First-principles data

LAK ΔSCF on r2SCAN geometries run on monoclinic HfO2(010) between TiN(001) electrodes, added Y atom (bonded to 7 O at 2.10 to 2.67 Å and 1 N at 2.87 Å; 2.8 Å into the monoclinic HfO2(010) from the electrode's outer plane) at Y on Hf's site (2.8 Å into the monoclinic HfO2(010) from the electrode's outer plane) in a stack (remark: atoms' shifts narrowly missed their lab check; one small model of the interface; the stack has a lower, rebuilt form; the oxide's binding energies are probably too high) finished: Y 3d core-level shift relative to the free YF₃ molecule (solid BE from E_F, molecular BE from E_vac) = -7.98 eV
HSE06 ΔSCF run on a-Y₂O₃ on a-SiO₂, mean line of the regular Y atoms inside the amorphous Y2O3 in a stack (remark: one small model of the interface) finished: Y 3d binding-energy shift from gaseous YF₃, with the solid referenced to the VBM of amorphous Y₂O₃ and the gas to the vacuum level = -11.47 eV